Crystal  Case  Theory  Remark  Result
In-Ga-Zn oxide (amorphous, 1:1:2 metal atomic ratio)  In atom (with a share of the trapped electrons; neighbours O at 2.14, 2.20, 2.31 and 2.34 Å; nearest metal Zn at 2.75 Å; 1.69 Å from the defect) at an O vacancy with one H 4.3 Å away (charge -1; as H on metal; the missing O was bonded to 2 In and 2 Zn; the metals nearest to the vacant site are In at 1.7 Å, Zn at 1.9 Å, Zn at 2.0 Å, Zn at 2.6 Å and Zn at 3.3 Å)  LAK ΔSCF on r²SCAN geometries  not checked against measurements; a learned potential made the glass; it may ionize in a larger cell; metals trap two of the electrons, and in HSE06 such forms are almost never as stable as charge +1; includes a lasting rearrangement of the glass; without the cell's charged background, about 0.2 eV higher per unit of positive charge  core-level In 3d binding-energy shift (relative to its element's mean in the defect-free film) -0.20 eV
amorphous In-Zn oxide (In:Zn = 1:1)  In atom (neighbours O at 2.08, 2.08, 2.09 and 2.15 Å; nearest metal Zn at 3.27 Å; 1.75 Å from the defect) at an O vacancy (charge +2; the missing O was bonded to 4 In; nearest metals In at 1.7 Å, In at 2.5 Å, In at 2.7 Å, In at 2.7 Å and Zn at 3.5 Å)  r²SCAN ΔSCF  not checked against measurements; a learned potential made the glass; the structure isn't a minimum in HSE06; without the cell's charged background, about 0.2 eV higher per unit of positive charge  core-level In 3d binding-energy shift (relative to its element's mean in the defect-free film) 0.45 eV
InGaZnO4 in the amorphous phase  metal with a share of the trapped electrons at an O vacancy holding one H (charge -1; with two electrons trapped on metals)  LAK ΔSCF on r²SCAN geometries  not checked against measurements; a learned potential made the glass; without the cell's charged background, about 0.2 eV higher per unit of positive charge; most sites may ionize in a larger cell; some sites aren't minima in HSE06; some sites include a lasting rearrangement of the glass; most sites are probably less stable than at charge +1  core-level In 3d binding-energy shift (relative to its element's mean in the defect-free film, mean over the 8 sites where it's bonded to 5 O) -0.43 eV
indium zinc oxide (amorphous, 2 In per 1 Zn)  nearest metal to an H on metal at an O vacancy holding one H (charge +1)  HSE06 ΔSCF on r²SCAN geometries  not checked against measurements; a learned potential made the glass; without the cell's charged background, about 0.2 eV higher per unit of positive charge; some sites aren't minima in HSE06; some sites include a lasting rearrangement of the glass  core-level In 3d binding-energy shift (relative to its element's mean in the defect-free film, mean over 17 sites where that is In) 0.08 eV; core-level In 3d binding-energy shift (relative to its element's mean in the defect-free film, lowest of 17 sites where that is In) -0.43 eV; core-level In 3d binding-energy shift (relative to its element's mean in the defect-free film, highest of 17 sites where that is In) 0.60 eV; core-level In 3d binding-energy shift (relative to its element's mean in the defect-free film, mean over the 12 sites where it's bonded to 4 O and 1 H) 0.18 eV; core-level In 3d binding-energy shift (relative to its element's mean in the defect-free film, mean over the 5 sites where it's bonded to 5 O and 1 H) -0.14 eV
In-Ga-Zn oxide (amorphous, 1:2:1 metal atomic ratio)  metal atom (of those within 4 Å) whose 1s level changes most at an O vacancy (charge +2)  HSE06 ΔSCF on r²SCAN geometries  not checked against measurements; a learned potential made the glass; without the cell's charged background, about 0.2 eV higher per unit of positive charge; some sites aren't minima in HSE06; some sites include a lasting rearrangement of the glass  core-level In 3d binding-energy shift (relative to its element's mean in the defect-free film, lowest of 6 sites where that is In) -0.15 eV; core-level In 3d binding-energy shift (relative to its element's mean in the defect-free film, highest of 6 sites where that is In) 1.14 eV
indium gallium oxide (amorphous, 1 In per 1 Ga)  In atom (with a share of the trapped electrons; neighbours O at 2.08, 2.23, 2.29 and 2.34 Å; nearest metal In at 2.87 Å; 2.04 Å from the defect) at an O vacancy holding one H (charge -1; as H on metal; the missing O was bonded to 4 In; nearest metals In at 2.0 Å, In at 2.1 Å, In at 2.3 Å, In at 2.4 Å and In at 3.8 Å)  HSE06 ΔSCF on r²SCAN geometries  not checked against measurements; a learned potential made the glass; it may ionize in a larger cell; metals trap two of the electrons, and in HSE06 such forms are almost never as stable as charge +1; without the cell's charged background, about 0.2 eV higher per unit of positive charge  core-level In 3d binding-energy shift (relative to its element's mean in the defect-free film) -0.95 eV
indium gallium oxide (amorphous, 1 In per 5 Ga)  In atom (with a share of the trapped electrons; neighbours O at 2.17, 2.22, 2.24, 2.31 and 2.31 Å; nearest metal Ga at 2.66 Å; 3.66 Å from the defect) at interstitial H (charge -1; as a hydroxyl; nearest metals Ga at 2.4 Å, Ga at 2.6 Å, Ga at 2.7 Å, Ga at 2.7 Å and Ga at 2.8 Å)  r²SCAN ΔSCF  not checked against measurements; a learned potential made the glass; metals trap two of the electrons, and in HSE06 such forms are almost never as stable as charge +1; without the cell's charged background, about 0.2 eV higher per unit of positive charge  core-level In 3d binding-energy shift (relative to its element's mean in the defect-free film) -0.30 eV
In-Ga-Zn oxide (amorphous, 1:1:4 metal atomic ratio)  In atom (with a share of the trapped electrons; neighbours O at 2.13, 2.13 and 2.18 Å; nearest metal Ga at 2.65 Å; 3.42 Å from the defect) at interstitial H (charge -1; as a hydroxyl; nearest metals Zn at 2.5 Å, Zn at 2.7 Å, Zn at 2.8 Å, Zn at 2.8 Å and Ga at 3.0 Å)  r²SCAN ΔSCF  not checked against measurements; a learned potential made the glass; metals trap two of the electrons, and in HSE06 such forms are almost never as stable as charge +1; without the cell's charged background, about 0.2 eV higher per unit of positive charge  core-level In 3d binding-energy shift (relative to its element's mean in the defect-free film) 0.13 eV